CsAuMnTe2 (Cmme), spins up-up-down by LDA+U => magnetic moment per atom 0.33 μB/atom
orthorhombic Al3CuPtIr (#65) by SG4 => density of states N(E) averaged over approximately EF ± 0.4 eV 0.304 states/eV per atom
BaCdPCl (R3m), on the lattice of BaSrPCl by PBEsol => calculated lowest direct bandgap 1.133 eV
tetragonal Cd3Be2SSe4 (#119), +3% (001) biaxial strain by PBEsol => atomic volume 23.1 Å3/atom
triclinic C4H8N10O8 (#2) by r2SCAN+D3(BJ) => wavenumber of the lowest-lying optical phonon at the Brillouin zone centre (negative if imaginary) 52.27 cm^-1
rhombohedral MgCN2 (#166), -1% (11-20) biaxial strain by PBEsol (remark: doubtful) => electron effective mass m* 0.96 m_0
triclinic Ta6VZr3Si8 (#1) by MACE-MPA-0 (machine-learned potential) => GH 99.27 GPa, E_VRH 252.0 GPa, νH 0.269, vL (polycrystal) 5.861 km s⁻¹, shear sound speed (polycrystalline) 3.293 km s⁻¹, Debye temperature from elastic constants 428.7 K
tetragonal LiNa2SbS4 (#82) by PBEsol (remark: doubtful) => electron effective mass m* 0.90 m_0